With PBEsol on HSE06 geometries, we obtain for magnesium incorporated on the hafnium sublattice complexed with scandium incorporated on the hafnium sublattice (MgHf–ScHf) in polar orthorhombic HfO2 (Pca2_1) (charge 0, spin 1/2, about C1 symmetry, nucleus: Sc with 6 O at 2.02 to 2.26 Å, part of the defect, 4.17 Å from the atom with the most spin) (remark: transition-metal guests' couplings missed their lab check; a lower, rearranged state exists; the electron may be partly the host's own) an isotropic ⁴⁵Sc hyperfine coupling a of -1.57 MHz and an axial ⁴⁵Sc hyperfine coupling b (A∥ = a + 2b) of 0.77 MHz.